First-principles data

revTPSS gives Zr₃PO in R3̄, rhombohedral a calculated bandgap energy of 0.00 eV. HSE06 predicts that ordered Sn₀.₃₇₅Ge₀.₃₁₂₅Si₀.₃₁₂₅ in P3m1, trigonal (-1% biaxial strain in the (0001) plane) has a calculated bandgap energy of 0.00 eV. r2SCAN+rVV10 gives OsS₂Br₁₂ in C2/m, monoclinic a hole effective mass (harmonic mean over directions) of 2.522 m₀ and a largest on-site spin moment of 1.301 Bohr magnetons. r2SCAN+D3(BJ) gives C₄H₃N₃ in Pc, monoclinic (remark: without LO-TO splitting) a maximum zone-center phonon frequency (no LO-TO splitting) of 3280 1/cm. r²SCAN gives Au₂CdGeSe₃Te in Cm, monoclinic a ΔH_f of -0.21 eV atom⁻¹. PBEsol predicts that BaCdZnBi₂ in Cmc2₁, orthorhombic has a ΔH_f of -0.33 eV atom⁻¹. HSE06 predicts that Ru₂CoAgAl₆ in Amm2, orthorhombic has a density of electronic states g(E) within roughly 0.2 eV on either side of the Fermi level of 0.263 states/eV per atom. PBEsol gives BaIr2Cd5 in Immm (on the lattice of BaIr2In5) a density of electronic states g(E) within roughly 0.2 eV on either side of the Fermi level of 0.439 states/eV per atom.